First-principles data

Within r2SCAN, O interstitial in low-density amorphous InGaZnO4 (5.24 g/cm³) (at a site where it rests at charge 0 as a peroxide ion, with O bonded to Ga at 1.99 Å, In at 2.21 Å, and O bonded to Zn at 2.07 Å, In at 2.25 Å, Zn at 2.29 Å) (remark: a learned potential made the glass; not checked against measurements, and a related check on crystals missed; a single hole may be bound too weakly; one site in one model; includes a lasting rearrangement of the glass; a lower form of another sort isn't counted; the holes would rather be in the valence band) is found to have a transition level below conduction band (-1/-2) of 1.49 eV and a transition level above valence band (-1/-2) of -0.14 eV.